Computed values

r²SCAN predicts that an O atom (bonded to 2 In and 2 Zn; 3.77 Å from the defect) at interstitial H (charge -1; as a hydroxyl; nearest metals In at 2.3 Å, Zn at 2.3 Å, In at 2.4 Å, In at 2.5 Å and In at 2.9 Å) in amorphous ternary oxide containing indium and zinc in a mole ratio of 2 to 1 (remark: such values missed their lab check; a learned potential made the glass; it may ionize in a larger cell; metals trap two of the electrons, and in HSE06 such forms are almost never as stable as charge +1; includes a lasting rearrangement of the glass) has a nuclear quadrupole coupling constant C_Q of ¹⁷O of -2.65 MHz and a quadrupole asymmetry parameter η of 0.60.
r2SCAN+rVV10 predicts that TiO2 in the rutile structure with V on 2 of the Ti sites and N on 2 of the O sites in 8 formula units (lowest-energy configuration found, zero stress, space group P1) (remark: not checked against measurements) has a proportion of the valence band edge derived from oxygen states of 0.68, a proportion of the valence band edge derived from nitrogen states of 0.17, a proportion of the valence band edge derived from vanadium states of 0.11, a normalized projection of the CBM onto V atoms of 0.70, a normalized projection of the CBM onto Ti atoms of 0.20 and a normalized projection of the CBM onto O atoms of 0.09.
optB88-vdW//rev-vdW-DF2 predicts that the reaction SiBr3Cl* → SiBr2Cl* + Br* on Si/Ti-terminated C54-TiSi2(131) (axes a < b < c) (remark: the same calculation in rev-vdW-DF2 missed its lab check; it probably has a faster way to split; no saddle, as the path falls straight to the products; a reactant or product has no intact minimum) has an apparent barrier along the proposed path, referenced to the gas-phase reactant of -1.27 eV.
LAK on r2SCAN geometries predicts that an O atom (bonded to 2 In and 1 Zn; to 2 In, 1 Ga and 1 Zn without the defect; 3.02 Å from the defect) at an O vacancy (charge +2; the missing O was bonded to 2 In and 1 Ga; nearest metals Ga at 2.4 Å, In at 2.5 Å, In at 2.5 Å, Ga at 3.0 Å and Zn at 3.1 Å) in amorphous InGaZnO4 (a-InGaZnO4) (remark: such values missed their lab check; a learned potential made the glass) has a nuclear quadrupole coupling constant C_Q of ¹⁷O of 4.63 MHz.